## Ge4S2SeTe [No. 11]
mBEEF results
remark: doubtful: it includes the strain energy of another functional's geometry
energy of formation: 0.0 eV/atom

## lanthanum platinum copper germanide (La2PtCuGe4) [No. 38]
GGA-PBEsol results
energy of formation: -0.8 eV/atom

## strontium calcium copper nitride (SrCaCuN) [No. 63]
GGA-PBEsol results
energy of formation: -0.5 eV/atom

## Ca2Pd6Sn intermetallic [No. 164]
r2SCAN+D3(BJ)+SOC results
energy of formation: -0.6 eV/atom

## La2YSbP [Pmc21]
GGA-PBEsol results
energy of formation: -1.2 eV/atom

## NiSn intermetallic [No. 191]
MACE-MPA-0 (machine-learned potential) results
energy of formation: -0.2 eV/atom
measured: NiSn (phase not stated): formation enthalpy -62.7 kJ/mol (298 K)

## zirconium hafnium sulfide (ZrHf2S) [No. 63]
r2SCAN+SOC results
energy of formation: -0.8 eV/atom

## monazite lanthanum chromate(V)
vdW-DF2 results
remark: doubtful: it includes the strain energy of another functional's geometry
energy of formation: -3.0 eV/atom

## Pt2AuAg3 intermetallic [No. 164]
PET-OMat-S (machine-learned potential) results
energy of formation: -0.1 eV/atom

## strontium tantalum oxide (Sr2TaO4) [No. 139]
r²SCAN results
energy of formation: -3.1 eV/atom

## hafnium iron silicide (Hf4FeSi) [No. 124]
HSE results
remark: doubtful: it includes the strain energy of another functional's geometry
energy of formation: -0.2 eV/atom

## Pd4Ag5 intermetallic [No. 139]
MS-PBEl results
remark: doubtful: it includes the strain energy of another functional's geometry
energy of formation: 0.0 eV/atom

## aluminum carbide (Al2C) [No. 164]
LDA results
remark: doubtful: it includes the strain energy of another functional's geometry
energy of formation: 0.0 eV/atom

## CdGeBr4 [No. 12]
SevenNet-0 (machine-learned potential) results
remark: doubtful: it includes the strain energy of another functional's geometry
energy of formation: -0.8 eV/atom

## tantalum niobium silicide (TaNb2Si6) [No. 21]
PET-OMat-S (machine-learned potential) results
energy of formation: -0.5 eV/atom

## CsKI2O6 [No. 6]
GGA-PBEsol results
remark: doubtful: two programs disagree under PBEsol
energy of formation: -1.1 eV/atom